Crystal  Symmetry  System  Method  Mean density of states in a window of roughly ±0.2 eV centred on EF [states/eV per atom]
PdInSb4 (palladium indium antimonide)  P4/mmm  cell parameters taken from PdAgSb4  TM  0.532